* cubic nickel disilicide in #225, decohesion between adjacent (100) planes, fluorite-type, stepped fracture plane, in-plane cell dimensions 5.38 Å and 5.38 Å: RPBE on rescaled r2SCAN geometries (remark: not checked against measurements) Griffith work of fracture after relaxation (both fracture surfaces together, lowest-energy structure identified by r2SCAN) 2.32 J m⁻²
* cubic lithium fluoride in #225, decohesion between adjacent (210) planes, cleavage across an interplanar gap of 0.89 Å, exposing Li and F atoms on each side: PBEsol on rescaled r2SCAN geometries (remark: not checked against measurements) relaxed W_sep (1×1 cell, total for the two surfaces) 1.215 J m⁻², unrelaxed cleavage energy (total for both faces) 1.487 J m⁻², critical stress σc for rigid cleavage, estimated at the r²SCAN peak-stress opening 11.2 GPa
* cubic magnesium monoxide in #225, decohesion between adjacent (111) planes, stepped fracture surface, in-plane cell vectors of 5.93 and 5.93 Å at 60° to each other: HSE06 on r2SCAN geometries (remark: not checked against measurements; may depend on the slab's thickness) Griffith work of fracture after relaxation (both fracture surfaces together, lowest-energy structure identified by r2SCAN) 4.85 J m⁻²
* tetragonal tantalum trialuminide in #139, decohesion between adjacent (110) planes, D0₂₂ type, stepped cleavage path in a 5.42 Å × 8.50 Å in-plane cell: r2SCAN+rVV10 on r2SCAN geometries (remark: not checked against measurements) Griffith work of fracture after relaxation (both fracture surfaces together, lowest-energy structure identified by r2SCAN) 4.48 J m⁻²
* cubic ruthenium monoaluminide in #221, decohesion between adjacent (311) planes, interlayer spacing 0.45 Å at the cut, Ru termination on one face and Al on the other: r²SCAN (remark: not checked against measurements; r2SCAN probably overstates the clean faces' magnetism) relaxed W_sep (1×1 cell, total for the two surfaces) 5.64 J m⁻², unrelaxed cleavage energy (total for both faces) 5.98 J m⁻², maximum traction under rigid separation 36.3 GPa, opening δ at σ_max 0.6 Å, unrelaxed work of separation per bond broken 0.50 eV
* VN in Fm-3m, cleavage on the (110) plane, cut between atomic planes 1.45 Å apart, with V and N outermost on both sides: r2SCAN+rVV10 on r2SCAN geometries (remark: not checked against measurements; a lower magnetic state may have been missed; in r2SCAN the structure is unstable, or nearly so, even before it's strained; may depend on the slab's thickness; r2SCAN probably overstates the clean faces' magnetism) relaxed W_sep (1×1 cell, total for the two surfaces) 3.62 J m⁻²
* cubic ceric oxide in #225, decohesion between adjacent (110) planes, fluorite structure, cleaved between atomic layers 1.92 Å apart, both surfaces terminated by Ce and O: r2SCAN+rVV10 on r2SCAN geometries (remark: not checked against measurements; may depend on the slab's thickness) relaxed W_sep (1×1 cell, total for the two surfaces) 2.87 J m⁻²
* cubic barium zirconium oxide in #221, decohesion between adjacent (100) planes, cubic perovskite phase, separation between atomic layers spaced 2.10 Å, Zr/O outer layer on one fracture face and Ba/O outer layer on the other: HSE06 on r2SCAN geometries (remark: not checked against measurements; may depend on the slab's thickness) relaxed W_sep (1×1 cell, total for the two surfaces) 2.16 J m⁻²
* Cu in Fm-3m, cleavage through a sheet of Ca on Cu sites in the (100) plane, 3.92 Ca per nm² or 1 per 4 primitive cells of the plane, neutral cell, cut between atomic planes 1.79 Å apart: r2SCAN+rVV10 on r2SCAN geometries (remark: not checked against measurements) relaxed work of separation W_sep (both surfaces combined) 2.31 J m⁻²
* cubic elemental rhodium in #225, cleavage along a (111) plane doped with Zn at Rh sites, Zn coverage 4.0 atoms nm⁻² or 1 per 4 primitive 1×1 cells, no net cell charge, cleavage through a 2.19 Å interlayer gap: r²SCAN (remark: not checked against measurements; r2SCAN probably overstates the clean faces' magnetism) relaxed work of separation W_sep (both surfaces combined) 4.31 J m⁻²
* cubic GaNi in #221, decohesion between adjacent (111) planes, cleaved with a step, in-plane cell dimensions 4.07 × 7.05 Å: PBEsol on rescaled r2SCAN geometries (remark: not checked against measurements) Griffith work of fracture after relaxation (both fracture surfaces together, lowest-energy structure identified by r2SCAN) 3.09 J m⁻²
* tetragonal titanium(IV) oxide in #136, decohesion between adjacent (111) planes, rutile structure, corrugated cleavage with 0.24 Å interlock, O termination on both fracture faces: r²SCAN (remark: not checked against measurements; may depend on the slab's thickness; the clean faces are a reconstruction, which may need heat to form) relaxed W_sep (1×1 cell, total for the two surfaces) 2.56 J m⁻²